Calculated properties

Calculations on Zn3Hg5S8 (Pm, No. 6) with PET-OMAD-S (machine-learned potential) yield a lowest ω_opt(Γ) (< 0 if imaginary) of 19.39 cm-1.
With rVV10, we obtain for C6H11F6N2P (P2_1/c, No. 14) a lowest ω_opt(Γ) (< 0 if imaginary) of 24.42 cm-1.
Calculations on TiIrGe (P-62m, No. 189) with HSE06 yield a lowest ω_opt(Γ) (< 0 if imaginary) of -73.19 cm-1.
Calculations on C26H10N4 (P-1) (at 6 GPa) with r2SCAN+D3(BJ) yield a lowest ω_opt(Γ) (< 0 if imaginary) of 59.84 cm-1.